DFT results

At the DD-RSH-CAM level, a zirconium substitutional on aluminum in B3 aluminum monophosphide (remark: a further charge may be stable; this method missed its lab check) shows a highest stable charge state of 1 e and a minimum stable charge q$_{min}$ of 0.00 e.
At the rev-vdW-DF2//r²SCAN+rVV10 level, the reaction Ru(EtCp)2 → Ru(EtCp)* + EtCp* (Ru(EtCp)2 = bis(ethylcyclopentadienyl)ruthenium) on (2×2)-O/Ru(0001) with 1/4 ML of O at hcp sites (surface cell area 1.01 nm²) (remark: r2SCAN+rVV10 missed its lab check on barriers; a structure isn't fully relaxed; crowded by its periodic images; the saddle may be that of another motion) shows an activation energy E$_{a}$ referenced to the adsorbed state of 1.76 eV.
According to rev-vdW-DF2, cyclo[CH$_{2}$CH$_{2}$CHCHCH$_{2}$CHCHCH]* + O* → cyclo[CH$_{2}$CHCHCH$_{2}$CHCHCHCH]* + OH* on Cu(111) (remark: not checked against measurements) has a reaction energy with each species adsorbed separately of -0.23 eV.
At the ωB97M(2) with measured sublimation enthalpies and rev-vdW-DF2's formation energy of the solid level, the reaction Ti(N(CH3)2)3Cp(g) + 3 SiH3Cl(g) → TiSi2(s) + SiHCl3(g) + 3 CH3NCH2(g) + 5/2 C2H4(g) + 3 H2(g) (remark: the same calculation in ωB97M-V missed its lab check) shows a reaction enthalpy at 298 K of 3.16 eV.
At the HISS level, a Si dangling bond (backed by three Si) near the interface of Hf0.5Zr0.5O2/SiO2 on Si(001) (0.7 Å into the Si from interface 4, the lower (001) face of Si against SiO2, Fermi level at the VBM of Si, against H2 molecules) (remark: one site in one model; not checked against measurements) shows a defect formation energy from the H-passivated site, charge state +1 of 1.11 eV, a defect formation energy from the H-passivated site, charge state 0 of 1.12 eV and a defect formation energy from the H-passivated site, charge state -1 of 2.22 eV.
At the harmonic transition-state theory on r²SCAN+rVV10//rev-vdW-DF2 level, CH$_{2}$CHCH$_{2}$(ads) → CH$_{2}$CCH$_{2}$(ads) + H(ads) on the Mo(111) surface (remark: the same calculation in rev-vdW-DF2 missed its lab check on barriers) shows a decadic logarithm of the forward rate coefficient in s⁻¹ at 200 °C of 5.6, a decadic logarithm of the forward rate coefficient in s⁻¹ at 300 °C of 6.9, a decadic logarithm of the forward rate coefficient in s⁻¹ at 400 °C of 7.8 and a log10 of the backward rate constant in site⁻¹ s⁻¹ at 300 °C and unit coverages of 4.6.
According to r²SCAN+rVV10, one He atom in glassy GeS$_{2}$ (remark: not checked against measurements; a learned potential made the glass; in some cells a lower path may be missing) has a median activation energy of permeability for 5 model cells (peak of the lowest-barrier path across the glass, gas-phase reference) of 0.26 eV, a ZPE-corrected permeation barrier (highest point on the lowest-barrier path through the glass, relative to the free gas, median of 5 cells) of 0.29 eV, a median percolation barrier for diffusion through 5 glass cells, each measured from its deepest site of 0.29 eV and a median ZPE-corrected diffusion barrier over 5 cells, from the most stable site to the highest point of the easiest path through the amorphous network of 0.30 eV.
According to HSE06, a tin substitutional on aluminum in alpha-aluminum(III) oxide (charge 0, spin 1/2, about C3 symmetry, nucleus: O with 3 Al at 1.82 to 1.93 Å and 1 Sn at 2.07 Å, 2.07 Å from the atom with the most spin, mean of 3 alike) (remark: this charge is never the stable one) has a ¹⁷O principal hyperfine coupling constant (smallest in magnitude) of -115 MHz, an intermediate-magnitude principal value of the ¹⁷O hyperfine tensor of -115 MHz, a ¹⁷O A-tensor eigenvalue of largest magnitude of -181 MHz and a core-polarization contribution to the ¹⁷O isotropic hyperfine coupling constant of 16.2 MHz.
At the transition-state theory on ωB97M(2)//PBE0-D3(BJ) level, the gas-phase reaction LaEt3 + NH3 → LaEt2(NH2) + C2H6 (remark: not checked against measurements; the reactants first form a complex; the barrier from the reactants' complex may be much higher) shows a log10 of the pseudo-first-order rate coefficient (s⁻¹) at 200 °C under 100 Pa of the co-reactant of 5.8, a log10 of the pseudo-first-order rate coefficient (s⁻¹) at 300 °C under 100 Pa of the co-reactant of 5.4 and a log10 of the pseudo-first-order rate coefficient (s⁻¹) at 400 °C under 100 Pa of the co-reactant of 5.1.
At the r2SCAN level, one added water molecule (whole or as two hydroxyls) in amorphous In-Ga-Zn oxide (In:Ga:Zn = 2:1:1) (charge 0, as two hydroxyls, with O bonded to Ga at 1.99 Å, In at 2.17 Å, In at 2.49 Å, and O bonded to In at 2.04 Å, In at 2.15 Å) (remark: a learned potential made the glass) shows a highest harmonic wavenumber of the defect with the host atoms frozen of 3414 cm-1 and an average Bader charge of those O atoms of -1.31 e.
According to LDA on r²SCAN+rVV10 geometries, substitutional N_O defect at the (010) 180° domain wall of Pca2_1 Hf$_{0.5}$Zr$_{0.5}$O$_{2}$ (with the tetragonal pattern kept and the polar layers in register, cations ordered in planes that alternate along c, at +1% biaxial strain across the polar axis, charge -1, defect at (0.25, 0.75, 0.25) of the non-polar parent's cell, 3-fold O site, one defect per 53 Å² of wall) (remark: not checked against measurements; uncorrected for its images' field, which can attract the wall) has an absolute energy difference between the two domains of 0.016 eV.
At the HSE06 ΔSCF on r²SCAN+rVV10 geometries level, a C atom (bonded to 3 H and Al; C-Al 1.96 Å; one of 2 alike) of intact adsorbed AlMe3 on am-SiO$_{2}$ with a surface OH concentration of 4.1 per nm² (at a coverage of 0.69/nm²) (remark: its lab check passed, but had no case like this; one small patch, and a learned potential made the glass; the surface is metastable, as it has a lower form; at best metastable, as a reacted form is lower) shows an E$_{B}$(C 1s) (adsorbate-free surface E$_{vac}$ = 0, calibrated to one experimental line) of 288.12 eV.
At the HSE06 on r²SCAN geometries level, an O atom (bonded to 2 Ga and 2 Zn; to 2 Ga and 1 Zn without the defect; 3.70 Å from the defect) at an O vacancy holding one H (charge -1; as H on metal; the missing O was bonded to 2 Ga and 1 Zn; nearest metals Ga at 1.2 Å, Ga at 1.8 Å, Zn at 2.5 Å, Ga at 3.3 Å and Ga at 3.3 Å) in amorphous ternary oxide containing gallium and zinc in a mole ratio of 5 to 1 (remark: such values missed their lab check; a learned potential made the glass; metals trap two of the electrons, and in HSE06 such forms are almost never as stable as charge +1) shows a C_Q(¹⁷O) of -2.46 MHz.
According to optB88-vdW//rev-vdW-DF2, the (111) surface plane of NiSi$_{2}$ (nickel disilicide) (Fm$\bar{3}$m, #225) (outer planes as cut: Ni/Si/Si/Ni at depths of 0.0/0.8/2.4/3.1 Å) (remark: not checked against measurements; in this method the crystal is unstable against its neighbouring phases) has a surface energy per unit area (at mid-range chemical potentials) of 1.8 J m-2.
According to PBE0-D3(BJ) on r²SCAN+rVV10 geometries, the reaction Si-Si + HF → Si-F + H-Si of one molecule with one Si-Si bond in hydrogenated amorphous silicon (a-Si:H) containing 10% hydrogen (H$_{12}$Si$_{108}$ supercell) (Si bonded to 4 Si is attacked and Si bonded to 4 Si leaves, its back bonds at 82°, 111° and 132° to the one 2.49 Å bond chosen for a low TS) (remark: a learned potential made the glass) has a theoretical zone-centre energy gap of the cell prior to the molecule's arrival of 2.44 eV, a theoretical cell bandgap at the Γ point with the molecule adjacent, prior to reaction of 2.39 eV and a theoretical Γ-point band gap of the product supercell of 2.40 eV.
At the transition-state theory with Eckart tunneling on PBE0-D3(BJ)//ωB97X-D3(BJ) level, the gas-phase abstraction MoH2Cp2 + O → MoHCp2 + OH (remark: not checked against measurements; in ωB97M-V at 300 °C it's limited by collisions, so only an upper bound; overstated, as the saddle lies below the reactants; the pair may be trapped as a complex) shows a log10 of the bimolecular rate constant in cm³/(molecule·s) at 100 °C (high-pressure limit) of -9.2, a log10 of the bimolecular rate constant in cm³/(molecule·s) at 200 °C (high-pressure limit) of -9.2, a log10 of the bimolecular rate constant in cm³/(molecule·s) at 300 °C (high-pressure limit) of -9.2 and a log10 of the bimolecular rate constant in cm³/(molecule·s) at 400 °C (high-pressure limit) of -9.1.
At the HSE06 level, a defect pair of a nitrogen substitutional on oxygen and an oxygen vacancy defect in MgO (magnesium monoxide) (energetically preferred configuration in each charge state) (remark: not checked against measurements) shows a V$_{rel}$ (q = 0) of 5.6 Å^3.
At the B2GP-PLYP-D3(BJ)//ωB97X-D3(BJ) level, the gas-phase dissociative ionization e⁻ + MoO2Cl(OiPr) → MoO2(OiPr) + Cl⁺ + 2 e⁻ (remark: not checked against measurements) shows a thermodynamic threshold energy at 0 K of 17.34 eV.
According to ωB97M-V/SMD//B3LYP-D4, the second transition state in the aqueous cleavage of the Si-N bond of Si(OH)2F-NHSiH3 (a cluster model of silicon nitride) by water (3 further explicit waters, in pure water, associative path; at this point: H transfer) has a Si–N(leaving group) Wiberg bond index of 0.76, an IAO partial charge of the central Si of 1.87 e and a q$_{IAO}$(leaving N) of -1.19 e.
According to r²SCAN on r²SCAN+rVV10 geometries, a C atom (in C5H9O2; bonded to H, O and 2 C) of reacted acetylacetone (enol) (turned into C5H9O2 (with H from the slab, on Si)) on Si0.5Ge0.5(100)-(2×1), with one H on each dimer atom (coverage 0.82 per nm²) (remark: one random arrangement of the alloy; other products may be lower) has a ground-state Bader charge of C of 0.47 e, a q$_{Bader}$(C) with the core hole (hole charge included) of -0.62 e and a core-hole-induced increase in the adsorbate's Bader electron count (overestimates CT) of 0.17.
According to ωB97M-V//r²SCAN+rVV10, tetrakis(dimethylamido)hafnium adsorbed on a full inhibitor layer of (dimethylamino)trimethylsilane (bound by SiMe3(NMe2) + H* → SiC3H9* + C2H7N; 3.0 per nm²) on hydroxylated m-ZrO$_{2}$($\bar{1}$11), bridging OH coverage 4.5 nm⁻² (surface cell area 1.33 nm²) (remark: not checked against measurements) has a molecular ΔE$_{ads}$ (negative for binding) of -0.78 eV.
According to PBEsol, the band of the Si-Cl stretch of Cl bonded to Si (2 modes per cell) at the reacting site after the step SiH2Cl2(g) → SiH2Cl* + Cl* (at an adatom and the nearest rest atom (bare Si and bare Si)) on clean Si(111)-2×2 with adatoms (1.5 nm² surface cell) (remark: not checked against measurements; the product may have lower forms) has an out-of-plane IR intensity per cell of 69 km/mol.
According to B2GP-PLYP-D3(BJ)//ωB97X-D3(BJ), the gas-phase dissociative electron attachment e⁻ + FeCl(CO) → Fe(CO) + Cl⁻ (remark: not checked against measurements; spin-contaminated; a ground state's spin is unsure) has a thermodynamic threshold energy at 0 K of 0.89 eV.
According to RPBE//r²SCAN+rVV10, the reaction benzotriazole → C6H4N3* + H* (by N-H scission, with the H going to the surface's N) on bare TiN(100) (1.16 nm² cell) (remark: not checked against measurements) has a ΔE$_{rxn}$ (separated reactants → adsorbed products) of -0.05 eV.